Simulation summary

compound	case	method	remark	result
gas-phase reaction between Co(acac)2 and SiH₂I₂ that forms Co(acac)I and SiH₂IOC(CH₃)(CHC(CH₃)(O))	acac: acetylacetonate	PBE0-D3(BJ)//ωB97X-D3(BJ)	not checked against measurements	quartet-path TS enthalpy at 298 K, elementary step 1 of 2, from separated reactants 2.7 kJ mol⁻¹
the gas-phase abstraction RhCl3 + GeH3 → RhCl2 + GeH3Cl	-	CCSD(T)//ωB97X-D3(BJ)	the same calculation in ωB97M-V missed its lab check on activation energies; a ground state's spin is unsure; its basis overbinds saddles with such heavy atoms, so the barrier is probably too low	H(TS) − H(separated reactants) at 298 K, doublet path, step 1 of 2 -221.2 kJ mol⁻¹